Q: What does PBEsol give for orthorhombic Ca2Au3InAl2Ga2 (I2_12_12_1, orthorhombic)?
A: The average DOS within approximately ±0.4 eV of the Fermi level is 0.401 states/eV per atom and the ΔE_mix vs. P-4m2 Ca2Au3InGa4 and P-4m2 Ca2Au3InAl4 is -0.636 meV/atom.

Task: estimate the r²SCAN result for rhombohedral Au6AgSn8 (R-3, rhombohedral).
Answer: unit-cell parameter a 8.081 Å and unit-cell edge length c 19.12 Å

Task: estimate the v2-sregTM result for the (10-10) surface of FeAl6Ge2 (P-62m) (5.8 Å film).
Answer: average DOS within approximately ±0.2 eV of the Fermi level 0.343 states/eV per atom

Q: What does PBEsol give for the (110) surface of Ti2TaSb (P4/mmm) (9.7 Å film)?
A: The average DOS within approximately ±0.2 eV of the Fermi level is 0.901 states/eV per atom.

Q: What does r2SCAN+SOC give for Ta8Ag (I4/mmm)?
A: The average DOS within approximately ±0.2 eV of the Fermi level is 0.828 states/eV per atom.

Q: What does PBEsol give for Ba2Zn2SiSn (P-6m2)?
A: The ΔEf is -0.5 eV atom⁻¹.

Q: What does PBEsol give for a neutral Nb(V) center (site 2 of 4) in monoclinic NbVCo2Ge2 (Pm, monoclinic) (48-atom host supercell)?
A: The calculated largest spacing between adjacent energy levels near the Fermi level is 0.754 eV and the calculated HOMO-LUMO gap is 0.754 eV.

Task: estimate the LDA result for the (0001) surface of ZrZn3 (P63/mmc) (8.6 Å film) (remark: doubtful: it includes the strain energy of another functional's geometry).
Answer: surface energy 1.7 J/m²

Task: estimate the B3LYP result for a Ta(Ba) center in rhombohedral Ba2LaRuO6 (R-3, rhombohedral) (1 in every 6 substituted) (remark: doubtful).
Answer: calculated largest spacing between adjacent energy levels near the Fermi level 1.313 eV and calculated HOMO-LUMO gap 0.000 eV

Q: What does rigid-ion Morse (force field) give for monoclinic Ba4SrCaO6 (C2/m, monoclinic)?
A: The GH is 34.29 GPa, the VRH-averaged elastic modulus E is 87.45 GPa, the Γ-point frequency of the computational cell's topmost phonon branch is 457.1 cm-1, the ΔE_mix vs. C2/m Sr5CaO6 and C2/m Ba5CaO6 is 9.922 meV/atom, the polycrystalline Poisson's ratio ν (Hill average) is 0.275 and the polycrystalline longitudinal sound velocity is 4.413 km s⁻¹.

Q: What does r2SCAN+D3(BJ)-ATM give for a neutral V(Ga) center in hexagonal CaRh3Ga2 (P6/mmm, hexagonal) (36-atom host supercell)?
A: The average DOS within approximately ±0.4 eV of the Fermi level is 0.566 states/eV per atom.

Task: estimate the PET-OMAD-S (machine-learned potential) result for monoclinic Y5Sc3As4P4 (C2/m, monoclinic).
Answer: ΔEf -1.6 eV atom⁻¹

Q: What does r²SCAN give for a Se(O) center (next to 1 Ir) in tetragonal Ba2IrO4 (I4/mmm, tetragonal) (1 in every 20 substituted)?
A: The unit-cell parameter a is 4.036 Å, the unit-cell edge length c is 13.72 Å, the mean nearest-neighbor distance dNN of the dopant site is 2.425 Å and the relative change in volume per atom is 4.061 %.

Task: estimate the r²SCAN result for the (110) tetragonal Ti4RuAg surface (P4/mmm, tetragonal) (8.5 Å thick).
Answer: average DOS within approximately ±0.2 eV of the Fermi level 0.973 states/eV per atom

Task: estimate the r2SCAN+rVV10+SOC result for a neutral Cu vacancy (5-fold site) in Ba2MgCu3As4 (P-4m2) (30-atom cell).
Answer: average DOS within approximately ±0.4 eV of the Fermi level 0.275 states/eV per atom

Task: estimate the HSE06 result for the (10-10) trigonal PdNiSn2 surface (P-3m1, trigonal) (10.4 Å thick).
Answer: calculated energy gap 0.0 eV

Task: estimate the GAM result for a Cu(Mg) center (site 2 of 2) in monoclinic MgHgS2 (Cm, monoclinic) (1 in every 8 substituted).
Answer: M_tot per cell 0.999 μ_B and maximum local spin moment 0.312 μ_B

Q: What does HSE06 give for triclinic MgMnBr6 (P-1, triclinic)?
A: The total magnetic moment per atom is 0.4 μ_B/atom.

Q: What does HSE06 give for the (10-10) rhombohedral BaRh2Sb surface (R-3m, rhombohedral) (3.9 Å thick) (remark: doubtful: the average over energy may be far from the value at the Fermi level itself, and can even change the other way)?
A: The average DOS within approximately ±0.2 eV of the Fermi level is 0.247 states/eV per atom.

Task: estimate the PET-MAD-S 1.6 (machine-learned potential) result for a neutral V(Al) center in cubic MgIrRhAl (F-43m, cubic) (32-atom cell, chemical potentials of the pure elements).
Answer: formation energy E_f 5.2 eV

Q: What does LDA give for rhombohedral Sc2PSe (R-3m, rhombohedral)?
A: The calculated energy gap is 0.0 eV.

Task: estimate the PET-MAD-S 1.6 (machine-learned potential) result for monoclinic Y2Al3S6 (C2, monoclinic).
Answer: GH 26.81 GPa, VRH-averaged elastic modulus E 69.23 GPa, Γ-point frequency of the computational cell's topmost phonon branch 362.5 cm-1, polycrystalline Poisson's ratio ν (Hill average) 0.291, polycrystalline longitudinal sound velocity 5.238 km s⁻¹ and polycrystalline transverse sound velocity 2.843 km s⁻¹

Task: estimate the r²SCAN result for rhombohedral CrTi3TaC5 (R3m, rhombohedral).
Answer: unit-cell parameter a 3.081 Å and unit-cell edge length c 36.99 Å

Q: What does vdW-DF-cx give for the (110) L21 NbNi2Ga surface (6.3 Å thick)?
A: The electron work function is 4.2 eV.

Q: What does r²SCAN give for a Co(Si) center (site 4 of 5) in trigonal SiC (P3m1, trigonal) (1 in every 20 substituted)?
A: The M_tot per cell is 1 μ_B and the maximum local spin moment is 1.048 μ_B.

Q: What does PBEsol give for tetragonal Rb2PBr5 (I4mm, tetragonal)?
A: The ΔEf is -1.2 eV atom⁻¹.

Task: estimate the rev-vdW-DF2 result for La2Zn5Sn (P21/m).
Answer: average DOS within approximately ±0.4 eV of the Fermi level 0.476 states/eV per atom

Task: estimate the r²SCAN result for tetragonal SrMg6Ge2 (P4/mmm, tetragonal).
Answer: unit-cell parameter a 4.476 Å and unit-cell edge length c 10.37 Å

Q: What does r²SCAN give for the (001) surface of BaIn4Ge2 (P42/mnm) (4.5 Å film)?
A: The surface energy is 0.5 J/m².

Task: estimate the PBEsol result for a neutral Pt(i) center in monoclinic SrPt3P (C2/m, monoclinic) (30-atom host supercell).
Answer: average DOS within approximately ±0.4 eV of the Fermi level 0.316 states/eV per atom

Task: estimate the PBEsol+U result for monoclinic GdNbO4 (C2/c, monoclinic).
Answer: M_tot per cell 28 μ_B and maximum local spin moment 6.847 μ_B

Q: What does r²SCAN give for a Te(Ti) center in orthorhombic CaTi2O4 (Cmcm, orthorhombic) (1 in every 12 substituted)?
A: The unit-cell parameter a is 3.060 Å, the lattice constant b is 9.824 Å, the unit-cell edge length c is 10.33 Å, the mean dopant–neighbour distance over the 6 closest atoms is 2.587 Å and the relative change in volume per atom is 3.804 %.